Simulation summary

| Formula | Symmetry | System | Method | Remark | Result |
|---|---|---|---|---|---|
| SnGeSi2O8 | P2/m | neutral Ge vacancy, 48-atom cell, from the pure elements | HSE06 hybrid DFT | doubtful: it includes the strain energy of another functional's geometry | E_form 13.34 eV |
| CoNi₄ | I4/m | (110) face, 11.6 Å thick | HSE06 hybrid DFT | - | theoretical band gap Eg 0.00 eV |
| MnTeMoO6 | - | sheet | DFT (PBEsol) | - | a 5.037 Å; unit cell dimension b 5.303 Å; thickness t measured between outermost atomic centres 7.616 Å |
| KNiRhCl₆ | P312 | - | HSE06 hybrid DFT | - | theoretical maximum bandgap in the neighbourhood of the Fermi energy 3.555 eV; theoretical energy gap between occupied and unoccupied states 3.555 eV; largest single-site spin moment (m_max) 1.662 Bohr magnetons |
| InGa₂TeSe₂ | Cm | nanosheet, layer count 2 | HSE06+D3(BJ) | - | CBM effective mass 0.16 mₑ |
| Ba₂AuO₂Cl | R3̄m | Br_Cl center, sublattice concentration 1/7 | r2SCAN meta-GGA | - | substitutional energy 0.40 eV |
| Te₂As₂S | - | Nb_Te center (site 1 of 2) in a sheet, sublattice concentration 1/12 | DFT (PBEsol) | - | substitutional energy -0.16 eV |
| Li₂MnBr₄ | Cmmm | - | r²SCAN+rVV10 | - | largest single-site spin moment (m_max) 4.603 Bohr magnetons |
| CaMg₅Sn₆ | - | (010) thin film, ~14 Å thick ({110} of the parent tetragonal lattice) | DFT (PBEsol) | - | a 4.600 Å; unit cell dimension b 9.719 Å; average nearest-neighbor distance ⟨dNN⟩ 3.100 Å; thickness t measured between outermost atomic centres 12.00 Å |
| Sc₂TiAs₃ | I4/mmm | (110) face, 5.3 Å thick | DFT (PBEsol) | - | surface formation energy 0.74 J m-2 |
| LaInF₆ | Fm3̄m | neutral Laᵢ center, relative to the pure elements, supercell of 32 atoms | PET-OMat-S (machine-learned potential) | - | E_form -0.77 eV |
| Cd₂Zn₃STe₄ | R3m | - | DFT (PBEsol) | - | lowest Γ-point phonon frequency excluding acoustic modes (imaginary reported as negative) 23.66 cm⁻¹ |